| formula | symmetry | method | result |
|---|---|---|---|
| K$_{2}$TlVO$_{4}$ | Pmmn, #59 | HSE06 | computed band gap E$_{g}$ 4.39 eV |
| LaY$_{4}$Au$_{5}$ | P4/mmm, #123 | r2SCAN | real relative permittivity (n² − k²) at 633 nm -4.4; imaginary part of the dielectric function at 633 nm 9.0 |
| La3Ag | P4/mmm | r2SCAN | total magnetic moment per atom 0.22 μB per atom |
| TiNb$_{5}$ | C2/m, #12 | r2SCAN | V$_{zz}$ at the Ti nucleus -0.87 ×10²¹ V/m²; asymmetry parameter η of the Ti EFG tensor 0.44; Ti quadrupolar coupling magnitude 5.20 MHz; highest-frequency Ti NQR line 1.09 MHz |
| Ti$_{4}$NbPt$_{5}$ | P4/mmm, #123 | r2SCAN | 11 component of the elastic stiffness tensor in Voigt notation 406 GPa; 12 component of the elastic stiffness tensor in Voigt notation 77.2 GPa; 13 component of the elastic stiffness tensor in Voigt notation 157 GPa; 33 component of the elastic stiffness tensor in Voigt notation 371 GPa; 44 component of the elastic stiffness tensor in Voigt notation 119 GPa; 66 component of the elastic stiffness tensor in Voigt notation 49.9 GPa |
| Pd$_{4}$Zn$_{3}$Si | I4/mmm, #139 | r2SCAN | interband imaginary permittivity ε″ at 0.5 eV 58; interband imaginary permittivity ε″ at 0.75 eV 34; interband imaginary permittivity ε″ at 1 eV 15; interband imaginary permittivity ε″ at 1.25 eV 8.0; interband imaginary permittivity ε″ at 1.5 eV 5.2; interband imaginary permittivity ε″ at 2 eV 4.9 |
| Mg$_{2}$In | Pmmn, #59 | r2SCAN | V/N 22.7 Å³ per atom |
| RbTl$_{2}$PbBr$_{5}$ | Immm, #71 | r2SCAN+rVV10 | electron effective mass along the a axis 0.15 m_0; effective mass of electrons along the crystallographic b axis 0.95 m_0; electron m* (∥ c) 1.6 m_0 |